{"formula": "BiNiIn2O6", "sg": "R3", "xc": "r²SCAN+U", "remark": "metallic, and in good metals electrons carry most of the heat", "bulk over shear modulus": 2.64, "longitudinal sound speed [km/s]": 5.50, "transverse sound speed [km/s]": 2.76, "mean sound speed [km/s]": 3.09, "Debye temperature [K]": 395, "minimum lattice thermal conductivity [W/(m K)]": 1.1}
{"formula": "orthorhombic CaNbO3", "sg": "Imma, No. 74", "xc": "r2SCAN", "remark": "metallic, and in good metals electrons carry most of the heat", "bulk over shear modulus": 2.40, "longitudinal sound speed [km/s]": 7.66, "transverse sound speed [km/s]": 3.97, "mean sound speed [km/s]": 4.44, "Debye temperature [K]": 572, "minimum lattice thermal conductivity [W/(m K)]": 1.6}